Computed values

MoO2(10-1) [P2_1/c] with a Pt(111) [Fm-3m] overlayer; r2SCAN+rVV10; interface separation energy 2.02 J/m^2; d_min (film–substrate) 2.01 angstrom; work function difference (Pt minus MoO2) 1.03 eV
I4/mmm In(101) on Cmcm KCuO2(010); r2SCAN+rVV10 (remark: this method failed a lab check: work of separation); interface separation energy 0.457 J/m^2
Pm-3m CsAu(110) on I-42d CuInSe2(110); r2SCAN+rVV10; interface separation energy 0.638 J/m^2; d_min (film–substrate) 2.82 angstrom; interface dipole Δ -2.16 eV
BaTiO3(110) [P4mm] with a CuInS2(101) [I-42d] overlayer, coincidence cell 2; r2SCAN+rVV10; interface separation energy 0.905 J/m^2; d_min (film–substrate) 2.08 angstrom; interface dipole Δ 1.33 eV
ZnSe(100) [F-43m] with an AlSb(110) [F-43m] overlayer; r2SCAN+rVV10; interface separation energy 0.892 J/m^2; d_min (film–substrate) 2.38 angstrom; interface dipole Δ -1.14 eV
CuInSe2(110) [I-42d] with a NdScO3(001) [Pnma] overlayer; r2SCAN+rVV10; interface separation energy 1.20 J/m^2; d_min (film–substrate) 1.93 angstrom; interface dipole Δ -0.924 eV
Pt2Ge3(100) [Pnma] with a Na(110) [Im-3m] overlayer; r2SCAN+rVV10; interface separation energy 1.41 J/m^2; d_min (film–substrate) 2.81 angstrom; work function difference (Na minus Pt2Ge3) -1.67 eV
RbYS2(0001) [R-3m] with an Ag3PS4(100) [Pmn2_1] overlayer, coincidence cell 2; r2SCAN+rVV10; interface separation energy 0.245 J/m^2; d_min (film–substrate) 3.23 angstrom; interface dipole Δ 2.05 eV
YZn(110) [Pm-3m] with a ScS(100) [Fm-3m] overlayer; r2SCAN+rVV10; interface separation energy 1.33 J/m^2; d_min (film–substrate) 2.78 angstrom; work function difference (ScS minus YZn) -1.05 eV
Sb2Se3(100) [Pnma] with an AlP(100) [F-43m] overlayer; r2SCAN+rVV10; interface separation energy 0.499 J/m^2; d_min (film–substrate) 2.46 angstrom; interface dipole Δ 0.709 eV
ScAl3C3(0001) [P6_3/mmc] with a Ba2MgWO6(111) [Fm-3m] overlayer; r2SCAN+rVV10; interface separation energy 2.16 J/m^2; d_min (film–substrate) 2.12 angstrom; interface dipole Δ -1.08 eV
GaP(110) [F-43m] with a GaN(11-20) [P6_3mc] overlayer, coincidence cell 2; r2SCAN+rVV10; interface separation energy 1.03 J/m^2; d_min (film–substrate) 1.82 angstrom; interface dipole Δ -0.214 eV
WC(11-20) [P-6m2] with an AlTi4N3(0001) [P6_3/mmc] overlayer; r2SCAN+rVV10; interface separation energy 6.21 J/m^2; d_min (film–substrate) 2.31 angstrom; work function difference (AlTi4N3 minus WC) 0.160 eV
P4/mmm BaNb4O6(001) on P-6m2 WC(11-20), fit 3; r2SCAN+rVV10; interface separation energy 2.04 J/m^2; d_min (film–substrate) 2.10 angstrom; work function difference (BaNb4O6 minus WC) -1.78 eV
TlBiS2(0001) [R-3m] with a RuAl2(001) [Fddd] overlayer; r2SCAN+rVV10; interface separation energy 0.873 J/m^2; d_min (film–substrate) 2.61 angstrom; interface dipole Δ 1.03 eV
P63/mmc TaS2(0001) on P4mm PbTiO3(100); r2SCAN+rVV10 (remark: this method failed a lab check: work of separation); interface separation energy 0.512 J/m^2
InSe(0001) [R3m] with a Co2Si(100) [Pnma] overlayer, coincidence cell 2; r2SCAN+rVV10 (remark: this method failed a lab check: work of separation); interface separation energy 1.30 J/m^2
Ta2Ni(211) [I4/mcm] with a Ta(110) [Im-3m] overlayer, coincidence cell 2; r2SCAN+rVV10; interface separation energy 4.96 J/m^2; d_min (film–substrate) 2.32 angstrom; work function difference (Ta minus Ta2Ni) 0.366 eV
Nb3GeTe6 (2L); r2SCAN+rVV10 (remark: this method failed a lab check: work of separation); separation work 0.360 J/m^2
TlCl(110) [Pm-3m] with a ZnS(110) [F-43m] overlayer; r2SCAN+rVV10; interface separation energy 0.604 J/m^2; d_min (film–substrate) 2.45 angstrom; interface dipole Δ 1.32 eV
AlNbO4(20-1) [C2/m] with a Ca3V2O8(100) [C2/m] overlayer; r2SCAN+rVV10; interface separation energy 1.48 J/m^2; d_min (film–substrate) 1.98 angstrom; interface dipole Δ 0.729 eV
Sb2Te3(0001) [R-3m] with a SrF2(111) [Fm-3m] overlayer; r2SCAN+rVV10; interface separation energy 0.245 J/m^2; d_min (film–substrate) 3.64 angstrom; interface dipole Δ 0.000658 eV
P21/c Mg3P2O8(011) on C2/m In2Ge2O7(110); r2SCAN+rVV10; interface separation energy 0.746 J/m^2; d_min (film–substrate) 1.95 angstrom; interface dipole Δ 0.394 eV
Pmn21 Ag3PS4(010) on Fm-3m GeTe(111); r2SCAN+rVV10; interface separation energy 0.395 J/m^2; d_min (film–substrate) 2.57 angstrom; interface dipole Δ 0.549 eV